Relaxed structures from a DFT study of N on O's site near the interface of Al2O3 on Al0.25Ga0.75N(0001)

They can include metastable forms and reference structures, such as a clean host or a free molecule. Learned potentials proposed many of the starting structures, and made any amorphous part.

A periodic cell (Al142Ga112H8N151O157, charge +2, net moment 1 μB), relaxed in HSE06:
570
Lattice="11.037 11.47 0 -11.92 11.47 0 -0.3357 -0.4538 23.5157" pbc="T T T"
N -8.448 12.333 0.029
N 3.038 12.363 0.015
N -6.377 14.643 0.04
N 5.125 14.652 0.041
N 2.502 3.994 0.139
N -0.55 4.797 0.128
N -3.658 5.5 0.064
N 0.783 10.096 0.068
N 2.078 15.478 0.116
N -0.985 16.261 0.139
N -4.105 16.956 0.072
N 0.346 21.543 0.067
N 0.344 1.677 0.206
N 4.692 6.289 0.204
N -4.581 8.595 0.179
N 6.903 8.593 0.191
N -0.098 13.155 0.206
N -3.214 13.868 0.17
N 8.273 13.871 0.155
N 4.246 17.759 0.21
N 1.717 7.082 0.287
N -1.46 7.847 0.331
N -7.553 9.317 0.253
N 3.93 9.334 0.26
N -2.386 10.924 0.331
N 9.102 10.919 0.329
N -5.404 11.632 0.323
N 6.083 11.635 0.321
N 1.276 18.547 0.294
N -1.903 19.309 0.345
Al -6.77 12.914 0.739
Al 4.724 12.931 0.731
Ga -9.753 13.64 0.737
Ga 1.731 13.654 0.724
Ga -4.594 15.18 0.701
Ga 6.897 15.192 0.69
Ga -1.013 3.004 0.76
Ga 4.289 4.468 0.777
Ga 1.2 5.259 0.819
Ga -1.93 6.003 0.814
Ga -4.958 6.766 0.781
Ga 6.515 6.767 0.788
Ga -8.929 10.608 0.776
Ga 2.55 10.63 0.764
Ga -0.54 11.341 0.811
Ga -1.456 14.468 0.769
Ga 3.87 15.931 0.776
Ga 0.771 16.722 0.821
Ga -2.37 17.465 0.825
Ga -0.976 22.805 0.81
Al 3.468 7.578 0.854
Ga 0.337 8.354 0.855
Ga -2.834 9.095 0.902
Ga 8.646 9.097 0.912
Al -5.834 9.832 0.863
Al 5.648 9.84 0.866
Al -3.656 12.185 0.891
Al 7.831 12.191 0.884
Al 3.027 19.038 0.863
Ga -0.105 19.813 0.868
N -0.967 2.97 2.71
N 4.306 4.49 2.729
N -4.966 6.799 2.736
N 6.513 6.797 2.738
N 3.392 7.561 2.738
N -5.831 9.888 2.748
N 5.653 9.891 2.75
N -8.935 10.662 2.73
N 2.545 10.671 2.723
N -6.759 12.862 2.675
N 4.725 12.865 2.675
N -9.773 13.636 2.708
N 1.708 13.64 2.699
N -1.412 14.436 2.715
N -4.537 15.194 2.69
N 6.951 15.198 2.688
N 3.869 15.96 2.732
N 2.95 19.028 2.745
N 1.231 5.303 2.767
N -1.876 6.014 2.766
N 0.386 8.306 2.795
N -2.765 9.089 2.816
N 8.717 9.09 2.825
N -0.538 11.37 2.752
N 10.944 11.368 2.751
N -3.69 12.149 2.764
N 7.796 12.154 2.761
N 0.792 16.769 2.768
N -2.32 17.479 2.773
N -0.057 19.773 2.804
Ga 3.862 9.367 3.35
Al -5.427 11.649 3.34
Al 6.058 11.653 3.338
Al -8.485 12.397 3.342
Al 2.998 12.402 3.338
Ga -6.295 14.661 3.325
Ga 5.195 14.664 3.323
Ga 2.107 15.442 3.348
Ga 0.359 1.696 3.358
Ga 2.54 3.975 3.35
Ga -0.537 4.748 3.384
Ga -3.654 5.504 3.359
Ga 4.743 6.283 3.357
Al 1.676 7.045 3.38
Ga -1.417 7.806 3.383
Ga -4.534 8.578 3.406
Ga 6.944 8.579 3.407
Ga -7.617 9.362 3.358
Ga 0.804 10.114 3.396
Ga -2.321 10.886 3.392
Ga 9.159 10.892 3.393
Ga -0.077 13.164 3.355
Ga -3.195 13.941 3.352
Ga 8.289 13.947 3.353
Ga -0.976 16.213 3.386
Ga -4.1 16.97 3.363
Ga 4.306 17.752 3.361
Al 1.237 18.512 3.381
Ga -1.86 19.274 3.389
Ga 0.36 21.583 3.404
N -5.397 11.647 5.239
N 6.09 11.645 5.24
N 0.321 1.722 5.316
N -2.687 2.478 5.312
N 2.551 3.978 5.303
N -0.543 4.708 5.343
N -3.66 5.545 5.312
N -6.679 6.313 5.321
N 4.8 6.313 5.313
N 1.675 7.035 5.28
N -1.435 7.836 5.333
N -7.635 9.384 5.308
N 3.85 9.383 5.302
N -10.646 10.126 5.348
N 0.836 10.122 5.341
N -2.298 10.835 5.342
N 9.183 10.842 5.345
N -8.51 12.367 5.258
N 2.971 12.367 5.258
N -0.115 13.187 5.312
N -3.133 13.94 5.305
N -6.274 14.683 5.279
N 5.211 14.685 5.283
N 2.114 15.443 5.299
N -0.983 16.172 5.346
N -4.104 17.009 5.316
N 1.234 18.504 5.277
N -1.875 19.306 5.341
N -4.484 8.562 5.356
N 6.995 8.56 5.355
Ga 2.106 2.195 5.945
Al -0.965 2.961 5.944
Ga -4.052 3.735 5.914
Ga 4.327 4.507 5.896
Ga -1.865 6.026 5.921
Al -4.939 6.806 5.909
Al 6.535 6.805 5.906
Ga -8.043 7.58 5.926
Ga 3.438 7.58 5.921
Ga 0.357 8.324 5.936
Al -2.735 9.082 5.927
Al 8.741 9.089 5.919
Ga -5.839 9.867 5.912
Ga 5.642 9.866 5.913
Al -8.919 10.633 5.925
Al 2.562 10.627 5.92
Ga -3.628 12.143 5.914
Ga 7.854 12.153 5.918
Ga -6.739 12.898 5.9
Ga 4.747 12.897 5.893
Ga 1.667 13.663 5.946
Al -1.41 14.416 5.931
Ga -4.501 15.192 5.907
Ga 3.886 15.974 5.897
Ga 0.798 16.723 5.94
Ga -2.308 17.491 5.917
Ga -0.077 19.796 5.933
Ga -0.079 -0.079 5.961
Ga 1.231 5.254 5.954
Ga -0.52 11.382 5.953
N 4.292 4.501 7.84
N -4.924 6.81 7.797
N 6.552 6.808 7.795
N -2.705 9.095 7.823
N 8.771 9.108 7.815
N -8.893 10.615 7.827
N 2.593 10.601 7.822
N 4.747 12.912 7.846
N -1.404 14.356 7.84
N 3.844 15.964 7.846
N -0.031 -0.046 7.923
N 2.082 2.237 7.924
N -0.958 2.912 7.856
N -4.018 3.704 7.867
N 1.273 5.229 7.934
N -1.84 6.012 7.864
N -8.034 7.622 7.888
N 3.458 7.619 7.879
N 0.372 8.311 7.887
N -5.875 9.878 7.858
N 5.613 9.871 7.866
N -0.473 11.409 7.909
N -3.617 12.165 7.87
N 7.867 12.181 7.879
N -6.743 12.919 7.851
N 1.644 13.706 7.936
N -4.466 15.154 7.857
N 0.842 16.699 7.915
N -2.277 17.477 7.867
N -0.054 19.785 7.885
Ga -6.694 6.301 8.408
Ga 4.785 6.298 8.427
Ga -4.497 8.624 8.431
Ga 6.99 8.614 8.435
Al -3.156 13.902 8.444
Ga -6.275 14.705 8.439
Ga 5.213 14.703 8.424
Ga -0.965 16.163 8.448
Ga -4.073 16.974 8.429
Al 0.355 1.704 8.53
Al -2.705 2.454 8.453
Al 2.596 3.976 8.485
Ga -0.549 4.723 8.506
Ga -3.616 5.527 8.464
Ga 1.704 7.053 8.513
Ga -1.398 7.793 8.501
Al -7.601 9.389 8.463
Al 3.885 9.375 8.47
Ga -10.642 10.098 8.531
Ga 0.836 10.088 8.528
Ga -2.262 10.882 8.486
Ga 9.217 10.895 8.485
Ga -5.398 11.665 8.492
Ga 6.089 11.659 8.491
Ga -8.503 12.4 8.508
Ga 2.986 12.383 8.488
Al -0.087 13.147 8.518
Al 2.147 15.454 8.497
Ga 1.256 18.509 8.527
Ga -1.832 19.284 8.455
N -2.667 2.475 10.339
N -6.675 6.283 10.328
N -3.123 13.909 10.331
N 2.687 3.992 10.404
N -3.641 5.542 10.417
N 4.823 6.28 10.357
N -4.512 8.713 10.367
N 6.995 8.69 10.381
N -7.598 9.436 10.361
N 3.901 9.411 10.374
N -2.224 10.881 10.429
N 9.255 10.893 10.435
N -5.434 11.688 10.448
N -6.289 14.745 10.381
N 5.196 14.735 10.359
N 2.219 15.478 10.449
N -0.98 16.114 10.408
N -4.088 16.971 10.376
N -1.805 19.258 10.4
N 0.34 1.708 10.485
N -0.571 4.708 10.483
N 1.736 7.031 10.495
N -1.382 7.76 10.451
N -10.595 10.049 10.51
N 0.895 10.038 10.497
N 6.064 11.668 10.457
N -8.524 12.378 10.482
N 2.975 12.35 10.459
N -0.096 13.136 10.47
N 1.274 18.474 10.544
Ga -4.04 3.72 10.907
Ga 1.264 5.206 10.902
Ga -7.938 7.618 10.941
Ga -4.483 15.15 10.918
Ga -2.29 17.452 10.911
Al -0.991 2.946 11.045
Al 4.421 4.564 11.002
Ga -4.938 6.883 10.956
Ga 6.571 6.86 10.968
Ga 3.541 7.596 10.978
Ga -2.696 9.113 10.986
Ga 8.806 9.117 10.984
Al -5.853 9.93 10.977
Al 5.645 9.901 10.98
Ga 7.879 12.165 11.049
Ga -6.763 12.99 11.022
Ga 4.731 12.975 10.998
Ga 1.69 13.677 10.993
Al -1.442 14.362 10.992
Al 3.993 16.033 10.964
Ga 0.778 16.658 11.001
Ga 2.118 2.246 11.069
Ga 0.374 8.254 11.144
Al -8.89 10.623 11.113
Al 2.597 10.596 11.104
Ga -11.937 11.331 11.129
Ga -3.612 12.132 11.078
Ga -0.069 19.732 11.14
Ga -1.913 6.016 11.168
Ga -0.464 11.275 11.157
H -3.591 12.034 12.613
H 7.927 12.177 12.59
O 1.196 4.995 12.737
O -4.805 7.393 12.715
O -7.449 7.572 12.71
O 5.419 9.878 12.732
O -6.083 9.991 12.727
O -4.555 14.719 12.749
O 6.943 14.822 12.739
O 4.416 16.237 12.72
N -2.765 17.738 12.744
O 6.732 7.344 12.75
O 3.969 7.476 12.782
O -2.34 8.982 12.808
O 4.366 13.48 12.815
O -1.473 14.359 12.816
O -7.15 16.219 12.791
O -2.726 20.528 12.84
O -1.037 2.977 12.878
O -8.839 10.847 12.911
O 2.664 10.789 12.911
O -7.14 13.514 12.856
O 1.526 13.86 12.931
O 0.345 16.462 12.9
O 1.911 2.431 13.013
O -2.44 6.127 13.006
O -0.177 10.743 12.971
O -11.642 10.873 12.965
O 0.281 7.887 13.06
O -0.182 19.393 13.113
Al -3.252 7.68 13.55
O -3.219 16.731 13.491
Al 0.127 14.781 13.578
Al 5.305 14.838 13.603
Al -6.158 14.859 13.641
Al -3.646 19.234 13.582
Al -2.684 2.844 13.75
Al 0.534 3.577 13.69
Al 5.413 8.269 13.696
Al -6.062 8.389 13.681
Al 3.77 17.589 13.683
Al 4.041 6.05 13.816
Al 0.857 6.376 13.795
Al 4.241 10.686 13.819
Al -7.259 10.8 13.826
Al -3.045 14.545 13.816
Al -0.851 9.231 13.926
Al 2.97 13.586 13.943
Al 0.492 17.922 13.885
Al -1.196 20.872 13.855
Al -8.54 13.663 13.979
Al 1.188 11.166 14.177
Al -10.269 11.282 14.188
O 2.182 17.65 14.42
O -0.355 5.348 14.59
O 8.271 12.74 14.628
O -3.152 12.897 14.617
O 2.454 6.184 14.659
O -4.452 8.628 14.734
Al -2.14 5.711 14.79
O 7.013 8.56 14.791
O 5.105 11.869 14.811
O -6.322 11.959 14.818
O 3.742 14.96 14.806
O 5.215 6.742 14.906
O -6.284 6.866 14.881
O 4.316 9.275 14.876
O -7.205 9.366 14.858
O -7.672 14.951 14.927
O -2.451 3.963 15.049
O -1.868 7.617 14.99
O -8.777 12.2 15
O 2.653 12.179 15.006
O 0.034 12.332 14.994
O 0.452 0.835 15.104
O 0.76 9.689 15.131
O 9.532 10.164 15.144
O -1.964 10.254 15.08
O 6.276 14.376 15.074
O -5.004 14.544 15.114
O -2.544 18.809 15.068
O 0.322 21.217 15.092
Al -1.714 11.977 15.205
O -2.182 15.481 15.171
Al 9.739 11.923 15.291
O 0.386 14.834 15.316
Al -2.944 17.087 15.285
O 0.881 3.38 15.432
Al -4.78 12.597 15.4
Al 6.607 12.568 15.433
O -3.945 5.873 15.546
O 0.108 17.537 15.654
Al -3.416 9.59 15.822
Al 8.016 9.579 15.868
Al -4.92 7.299 15.997
Al 6.496 7.259 16.094
O -4.532 17.139 16.068
Al 1.852 17.779 16.148
Al -3.993 4.156 16.168
Al -0.743 15.99 16.181
Al -0.128 4.769 16.336
Al 2.321 6.394 16.421
O 7.285 11.041 16.41
O -4.171 11.068 16.37
Al 4.058 12.237 16.351
Al -7.375 12.255 16.358
Al -7.487 9.014 16.526
Al 0.168 13.381 16.543
Al 3.844 15.344 16.538
Al 0.539 1.962 16.594
Al 4.022 9.047 16.564
Al -4.791 15.437 16.629
O 1.97 19.508 16.622
O 2.505 8.133 16.72
Al -7.748 15.304 16.676
Al 0.524 20.637 16.728
O -1.176 1.293 16.807
O -1.742 5.7 16.821
O 0.693 6.222 16.82
Al 0.973 9.133 16.779
O -1.552 12.768 16.758
Al -1.825 7.484 16.903
O -3.48 8.22 16.966
O 7.962 8.227 17.032
O 5.691 12.809 17.027
O -5.693 12.912 17.001
O -2.068 17.186 16.962
Al -2.335 18.96 17.007
O 3.349 13.756 17.132
O -6.185 7.964 17.191
O -8.142 13.684 17.213
O 5.42 15.899 17.189
O 2.634 16.582 17.159
O 3.163 5.138 17.32
O 5.268 7.931 17.255
O -0.692 8.811 17.299
O -7.523 10.67 17.271
O 3.938 10.673 17.297
O -1.098 20.186 17.302
O -6.238 15.749 17.506
O -0.228 3.436 17.558
O -0.573 14.898 17.555
O -3.026 3.716 17.661
O -3.408 15.149 17.695
Al -4.747 11.778 17.904
Al 6.696 11.768 17.937
Al -1.904 2.401 17.958
O 1.074 12.777 17.982
Al -2.27 13.822 17.95
O -10.45 12.815 18.051
O -9.942 9.806 18.317
O 1.546 9.812 18.372
Al -2.432 5.26 18.551
O -3.413 12.575 18.629
Al -2.88 16.699 18.646
O 8.017 12.585 18.652
Al 2.849 13.716 18.831
O -1.781 7.141 18.854
Al -6.444 7.578 18.903
Al -8.705 13.68 18.9
O -2.258 18.617 18.922
Al 5.011 7.585 18.987
Al -1.227 9.221 18.977
Al 5.412 16.014 19.012
Al -1.66 20.696 18.998
O -5.592 10.734 19.056
O 5.883 10.696 19.081
Al -10.42 11.377 19.11
Al 1.065 11.39 19.11
O 2.062 3.6 19.235
O -7.789 8.717 19.186
O -2.821 10.035 19.221
O 8.661 10.022 19.204
Al -7.413 10.558 19.201
Al 4.062 10.575 19.225
O -0.651 10.932 19.193
O 1.661 15.068 19.207
Al 2.418 16.715 19.197
O 4.133 17.379 19.193
O 1.113 18.026 19.168
O -1.1 22.399 19.169
Al 2.831 5.242 19.287
O 3.701 8.743 19.272
Al -6.161 16.006 19.325
Al 0.231 3.378 19.352
O 4.547 5.935 19.372
O 1.62 6.582 19.362
Al -0.164 14.847 19.357
O -0.965 2.079 19.485
O -0.875 4.863 19.49
Al 1.901 8.385 19.542
O -8.562 11.953 19.483
O 2.947 12.006 19.477
O -1.354 13.537 19.477
O 4.347 14.654 19.525
O -1.3 16.323 19.505
Al 1.459 19.834 19.484
O -4 5.135 19.555
Al -2.087 11.86 19.587
Al 9.377 11.874 19.563
O -4.436 16.56 19.603
Al -0.236 6.592 19.709
Al -4.402 9.616 19.716
Al 7.088 9.593 19.722
O -7.218 14.595 19.67
Al -0.696 18.061 19.748
O -5.039 8.032 19.788
O 6.462 8.003 19.812
O 0.081 8.446 19.968
O -0.346 19.901 19.956
O -10.367 11.073 21.019
O 1.125 11.135 21.022
O 2.541 16.568 21.138
O 0.494 3.534 21.228
O 2.977 5.036 21.208
O -7.529 10.489 21.177
O 3.961 10.536 21.193
O 6.256 13.477 21.225
O 0.092 15.021 21.219
O -9.451 8.526 21.311
O -2.659 12.005 21.297
O 8.826 11.993 21.289
O -5.229 13.488 21.252
O 2.017 8.596 21.354
O 2.945 13.695 21.42
Al 4.773 14.33 21.426
O -6.17 16.157 21.378
O 5.301 16.164 21.412
O -2.582 3.78 21.473
Al -3.931 5.052 21.509
O -0.709 6.293 21.463
O -4.282 9.68 21.486
O 7.219 9.665 21.491
O -8.617 13.622 21.461
Al -6.757 14.263 21.499
O -3 15.236 21.49
O -1.142 17.756 21.485
O -3.499 6.851 21.592
O -6.69 7.544 21.575
O 4.788 7.565 21.602
O -1.493 9.203 21.631
Al 0.444 9.53 21.64
Al -8.783 11.799 21.569
Al 2.723 11.857 21.555
Al -4.352 16.506 21.566
O -3.936 18.303 21.616
O -1.924 20.653 21.62
Al 0.014 20.953 21.643
Al -0.929 4.475 21.736
Al -4.891 7.995 21.749
Al 2.181 3.541 21.777
Al 6.593 7.991 21.768
Al -3.613 13.509 21.799
Al 7.871 13.514 21.777
Al 1.788 15.052 21.75
Al -1.346 15.927 21.758
Al 4.41 5.823 21.856
Al -7.844 8.893 21.908
Al 3.638 8.934 21.913
Al 3.98 17.283 21.868
Al -1.892 7.467 22.025
Al -2.77 10.395 22.03
Al 8.725 10.393 22.027
Al -2.336 18.93 22.044
H 0 1.204 22.703
H -0.441 12.678 22.703
H 1.352 6.648 22.783
H -5.706 11.154 22.815
H 5.775 11.162 22.813
H 0.917 18.118 22.792
